According to MACE-MPA-0 (machine-learned potential), TiHf2VSi4 in Pmmm (remark: without LO-TO splitting) has a highest Γ-point phonon frequency of 362 cm^-1.

According to PET-MAD-S 1.6 (machine-learned potential), AgY2Zn8In in Pmmm has a bulk modulus B_0 of 79 GPa.

According to DFT-PBE, 15R-SiC in #160 has a cell parameter a of 3.094 Å, a unit-cell edge length c of 37.96 Å, a density ρ of 3.174 g cm⁻³ and an average distance from each atom to its closest neighbor of 1.894 Å. Experiment gives SiC (R3m) a = 3.073, c = 37.7 Å (15R1 (cchch stacking), hexagonal axes) and a density of 3.21 g/cm³ (15R).

According to DFT-PBE, Cd4Se2STe in #25 (+3% uniaxial strain along [100]) (remark: doubtful) has a reciprocal of the direction-averaged inverse hole effective mass of 0.169 m0.